{"formula": "Ta2O3Cl3", "sg": "Pmmm", "case": "gap: G0W0, wavelength: 589, thickness: 500", "xc": "r2SCAN with independent particles and G0W0's gap, at 589 nm", "refractive index n at 589 nm (below the direct band gap)": 1.91, "birefringence Δn at 589 nm for a photon energy below the direct gap": 0.212}
{"formula": "ThSiO4", "sg": "I41/a", "case": "gap: HSE06, wavelength: 589, thickness: 500", "xc": "r2SCAN with independent particles and HSE06's gap, at 589 nm", "refractive index n at 589 nm (below the direct band gap)": 1.90, "birefringence Δn at 589 nm for a photon energy below the direct gap": 0.017}